First-principles data

Calculations on Ga$_2$AlPAs$_2$(010) (space group Cm, no. 8) (slab thickness = 7.9 Å) with HSE06@PBE yield a calculated E$_g$^dir of 2.081 eV.